DFT results

Ba3InRuIrO9 [P63mc] by DFT (r2SCAN) (remark: may be too low, without LO-TO splitting) => ω_max 776 cm-1